First-principles data

At the optB88-vdW//rev-vdW-DF2 level, the reaction Rh(C2H4)2(Cp)* → Rh(C2H4)2* + (Cp)* on Rh(111) precovered with 3.8 NH per nm² (surface cell area 1.57 nm²) (remark: the same calculation in rev-vdW-DF2 missed its lab check on clean surfaces' barriers; any barrier to entering the layer is left out; only an estimate, as no saddle converged) shows a TS energy vs. gas-phase reactant of -0.01 eV.
According to r2SCAN+rVV10//rev-vdW-DF2, the reaction Ru(acac)2(CO)2* → Ru(CH3C(O)CHC(CH2)O)(acac)(CO)2* + H* on Ru(10-15) precovered with 1.2 acac per nm² (1.69 nm² cell, acac: acetylacetonate) (remark: the same calculation in rev-vdW-DF2 missed its lab check on clean surfaces' barriers; any barrier to entering the layer is left out) has a TS energy vs. gas-phase reactant of -3.68 eV.
At the r2SCAN+rVV10//rev-vdW-DF2 level, NH₃* → NH₂* + H* on Mo(321) precovered with 1.2 C₆H₆/nm² (surface cell area 1.67 nm²) (remark: the same calculation in rev-vdW-DF2 missed its lab check on clean surfaces' barriers; any barrier to entering the layer is left out) shows a TS energy vs. gas-phase reactant of -0.60 eV.
At the r2SCAN+rVV10//rev-vdW-DF2 level, the reaction HCOOH* → HCO* + OH* on Ir(211) precovered with 1.6 hfac per nm² (1.82 nm² cell, hfac: hexafluoroacetylacetonate) (remark: the same calculation in rev-vdW-DF2 missed its lab check on clean surfaces' barriers; the barrier may be too high, as the path starts above the reactants' lowest state; any barrier to entering the layer is left out) shows a TS energy vs. gas-phase reactant of -0.76 eV.